Q: What does HSE06 give for CuLi5Te3 [Imm2, orthorhombic]?
A: The calculated band-gap energy is 2.75 eV.